Calculated properties

CsRb2TaTe4 (space group Pnma, orthorhombic) by r²SCAN+rVV10 -> magnetization M 0.0 μ_B/atom
CsPb2F6 (space group Fm-3m, cubic) by r²SCAN+rVV10 -> magnetization M 0.0 μ_B/atom
RaGeO3 (space group P63/mmc) by DFT-r2SCAN -> magnetization M 0.0 μ_B/atom
MgHgSn2P4 (space group I-42m, tetragonal) by r²SCAN+rVV10 -> magnetization M 0.0 μ_B/atom